DFT results

Within r2SCAN meta-GGA, Ba₂SiN₂ (Cmce) (T/K = 300) is found to have a frequency below which heat is carried in 100 nm grains (50%) of 48 cm-1 and a frequency below which heat is carried in 100 nm grains (90%) of 223 cm-1.
γ-CuMoO4 (P-1) (at 600 K) was studied in r2SCAN meta-GGA, where its frequency below which heat is carried in 100 nm grains (50%) equals 53 cm-1 and its frequency below which heat is carried in 100 nm grains (90%) equals 310 cm-1.